First-principles data

When ordered Sc$_{0.2}$Ga$_{0.6}$In$_{0.2}$N (Imm2) is calculated with r2SCAN (remark: doubtful: the cell and its end members may not have kept one structure), the energy of mixing from Sc4InN5 and Ga4InN5 in the Immm structure is 27.06 meV/atom. When Pt$_2$RhSc (P4/mmm) (+2% uniaxial strain along [100]) is calculated with HISS, the volume is 15 Å³/atom. We ran HISS on AgZn2InS4 (I-42m) and found that its theoretical smallest direct gap is 2.758 eV and its hole mass (harmonic mean over directions) is 0.453 m_e. When AgCdZr$_2$ (P4/mmm) is calculated with AM05, the volume is 20 Å³/atom. When B2 AlRh (Pm$\bar{3}$m) (-2% biaxial strain in the (110) plane) is calculated with HSE03, the theoretical band gap is 0.0 eV. When MoP$_2$ (C2/m) (at 6 GPa) is calculated with PBEsol, the density of states within about 0.2 eV of the Fermi level is 0.202 states/eV per atom. When BrCl$_5$Cs$_3$Lu (P1) is calculated with PBEsol, the elastic Debye temperature is 95.22 K. In the lab, In2O3 (bixbyite, Ia-3) shows an optical gap of 3.71 eV. We ran DD-r2SCANH on Rh2O3(II)-type In$_2$O$_3$ and found that its theoretical band gap is 3.3 eV. When AuLiPtTi (I$\bar{4}$m2) is calculated with PET-MAD-S 1.6 (machine-learned potential), the formation energy is -0.6 eV/atom. We ran PBEsol on ordered W$_{0.75}$Mo$_{0.25}$ (P4/mmm) and found that its elastic constant C13 is 203.8 GPa, its elastic constant C33 is 535.9 GPa, its elastic constant C44 is 139.4 GPa, its Poisson's ratio (Hill average) is 0.295, its longitudinal speed of sound in a polycrystal is 5.465 km/s and its transverse speed of sound in a polycrystal is 2.947 km/s. When RbCuS (I4/mmm) is calculated with PBEsol, the hole mass (harmonic mean over directions) is 1.401 m_e, the elastic constant C11 is 20.96 GPa, the elastic constant C12 is 15.63 GPa, the elastic constant C13 is 5.22 GPa and the elastic constant C33 is 45.86 GPa. When GaNbPt (F$\bar{4}$3m) is calculated with r2SCAN, the shear modulus (Hill average) is 73.90 GPa, the Young's modulus (Hill average) is 195.3 GPa, the elastic constant C11 is 250.2 GPa, the elastic constant C12 is 148.0 GPa and the elastic constant C44 is 94.60 GPa.